an O vacancy near the interface of SiO2 on the polar faces of 4H-SiC (model 3), 0.8 Å into the amorphous SiO2 from interface 1, the Si face, (0001), of 4H-SiC against SiO2, at a site bonded to 2 Si; HSE06 (remark: one site in one model; a metastable level; this method missed its lab check); thermodynamic transition level ε(+2/+1) relative to the 4H-SiC valence band maximum 0.64 eV; E_C − E(+2/+1) for 4H-SiC 2.49 eV; (+2/+1) charge transition level above the VBM of amorphous SiO2 3.19 eV; E_c − E(+2/+1), amorphous SiO2 4.28 eV
elementary step SiCl2* → SiCl* + Cl* on CoSi(100) (Co/Si termination, O precoverage 10.2 nm⁻²), surface cell area 1.17 nm²; harmonic transition-state theory on RPBE//rev-vdW-DF2 (remark: the surface itself rearranges; the layer rearranges into a lower form than its reference; an adsorbed state may be short-lived; the saddle has no imaginary mode on a rigid slab; counts from the reactant's rearranged layer; may include a further rebuilding of the surface); log₁₀(k_−1/s⁻¹), reverse step, per site with θ = 1 for each reacting adsorbate, T = 300 °C 10.0
non-crystalline In–Ga–Zn oxide with [In]:[Ga]:[Zn] = 2:1:2, O atom (bonded to 1 In and 2 Zn; 3.87 Å from the defect) at an O vacancy (charge +2; the missing O was bonded to 1 In, 1 Ga and 1 Zn; nearest metals Ga at 1.9 Å, Zn at 2.0 Å, In at 2.6 Å, Ga at 3.3 Å and Ga at 3.3 Å); LAK on r²SCAN geometries (remark: such values missed their lab check; a learned potential made the glass; includes a lasting rearrangement of the glass); ¹⁷O quadrupolar coupling constant C_Q 5.42 MHz
the reaction Ru(C2H5)Cp(CO)2* → Ru(C2H5)(CO)2* + (Cp)* on Ru(0001) precovered with 3.1 C2H5 per nm², 1.59 nm² cell; RPBE//rev-vdW-DF2 (remark: the barrier may be too high, as the path starts above the reactants' lowest state; the path may rise further; any barrier to entering the layer is left out; only an estimate, as no saddle converged); apparent activation barrier, referenced to the gas-phase reactant 1.15 eV
Si0.5Ge0.5(100), with OH on each dimer's Si and H on its Ge, on alternate sides of the row, O atom (in C5H2F6O2; bonded to C, and to Si of the surface; accepting an H bond from O) of reacted hexafluoroacetylacetone (enol) (inserted into a surface Ge-Si bond), coverage 0.82 per nm²; r²SCAN on r²SCAN+rVV10 geometries (remark: one random arrangement of the alloy; other products may be lower); ground-state QTAIM charge of O -1.40 e; atoms-in-molecules (AIM) charge on O with the core vacancy present and its charge counted -0.83 e; Bader electrons gained by the adsorbate upon core-hole creation (overestimates the charge transfer) 0.32
rhombohedral Bi2Se3 (R-3m), Zn on Bi's site; HSE06; nearest-neighbor Zn-Se distance (charge state -1) 2.42 angstrom; Zn dopant offset from the lattice site at q = -1 1.03 angstrom
Ba-substituted perovskite SrTiO3 (4 Ba on Sr sites per 8 formula units), one quasi-random cell, (110) film clamped to the lattice of SrRuO3, space group Ama2; r²SCAN+rVV10 (remark: not checked against measurements; functionals give different space groups; for one orientation of the dopants); largest O displacement magnitude u_max from ideal positions 0.05 angstrom
clean amorphous Al2O3, surface O atom (bonded to H and 2 Al; donating an H bond to O; 0.2 Å below the adsorbate-free surface's top heavy atom) beside reacted EtOH (split into C2H5O (on Al) and H (on O)), adsorbate coverage of 0.90 per nm²; r²SCAN+rVV10 (remark: one small patch, and a learned potential made the glass; other products may be lower); O-H bond distance 1.01 angstrom; shortest O–Al bond length 1.80 angstrom; distance from O to its farthest bonded Al neighbor 1.86 angstrom; H-bond distance between its own H and the accepting O atom 1.57 angstrom
[La(C6H4O2)(OH)(H2O)4] in water, distorted pentagonal bipyramidal, singlet, ligand bound by 2 phenolic O; ligand, in any protonation state: catecholate; B3LYP-D4/C-PCM with no outer waters; highest harmonic frequency 3871 cm^-1
In2O3 in the amorphous state, O atom (neighbours In at 2.00 Å (which has 4 O), In at 2.13 Å (6 O), In at 2.14 Å (6 O); 2.74 Å from the defect) at an O vacancy (charge +2; the missing O was bonded to 4 In; nearest metals In at 2.3 Å, In at 2.5 Å, In at 2.5 Å, In at 2.7 Å and In at 3.7 Å), broadening = 1 eV, energy calibrated to expt. ZnO peak; r²SCAN with half a core hole (remark: such values missed their lab check; a learned potential made the glass); oxygen K-edge photoabsorption onset (defined by σ reaching 0.25 Mb) 530.66 eV; centroid energy of the O K-edge absorption spectrum between 528 and 548 eV 538.44 eV; location of the 1st of 6 maxima in the O K-edge absorption cross-section 532.4 eV; energy of the 2nd of 6 peaks in the O K-edge XANES 533.7 eV; O K-edge XAS peak energy E_peak (3rd of 6) 538.9 eV; X-ray absorption peak energy E_p (O K edge, 4th of 6 peaks) 540.5 eV
β-ZrF4(100) with one added ZrF4 unit, reaction Zr(NMe2)3* + F* + HNMe2(g) → Zr(NMe2)4* + HF(g) at the added Zr atom (originally bonded to 6 F), 1.54 nm² cell; r²SCAN+rVV10 (remark: not checked against measurements; a state may be metastable); reaction energy of the ligand's uptake 1.72 eV
free-standing rutile (P42/mnm) SnO2(100) slab with 6 cation layers, 2×1 in-plane cell, uptake of 2 NH3 per face per 30 Å²; r²SCAN on r²SCAN+rVV10 geometries (remark: not checked against measurements; sensitive to the arrangement of H); absolute electrostatic potential energy difference between the vacuum regions on either side of the slab 0.02 eV